DFT results

Compound, Symmetry, Theory, "Line resistivity at 8 nm linewidth and 300 K (square cross-section, r2SCAN) [μΩ-cm]"
tetragonal Pd5Tl2Se2, No. 123, r2SCAN, 64.5